Calculated properties

## InGa3TeSeS2 [#8]
SCAN results
remark: doubtful: it includes the strain energy of another functional's geometry
mixing energy relative to Ga4TeSeS2 and In4TeSeS2 in the Cm structure: 21.29 meV atom⁻¹